Computed values

formula  case  functional  remark  core-level Si 2p3/2 binding energy (from the vacuum level of the adsorbate-free surface, calibrated to one measured line) [eV]  core-level Si 2p3/2 binding-energy shift (relative to the substrate's own line) [eV]
clean Si(100)-p(2×2) surface with asymmetric dimers  surface Si atom (bonded to 3 Si, and to Si of the adsorbate; 0.2 Å below the adsorbate-free surface's top heavy atom) beside reacted SiMe3(NHSiMe3) (split into C3H9Si (on Si) and C3H10NSi (on Si)), coverage 0.85 per nm²  PBEsol ΔSCF on r2SCAN+rVV10 geometries  its lab check passed, but had no case like this; other products may be lower  104.23  -0.11
amorphous SiO2 bearing 4.1 OH groups per square nanometer  Si atom (in C3H7ClSi; bonded to C and Cl, and to 2 O of the surface) of the adsorbed product of the step O-H* + O-Si(nPr)Cl2* → (O)2Si(nPr)Cl* + HCl (earlier: Si(nPr)Cl3 binds at O-H and loses Cl as HCl), coverage 0.69 per nm²  PBEsol ΔSCF on r2SCAN+rVV10 geometries  its lab check passed, but had no case like this; one small patch, and a learned potential made the glass; the surface is metastable, as it has a lower form; the product may have lower forms  108.32  -0.27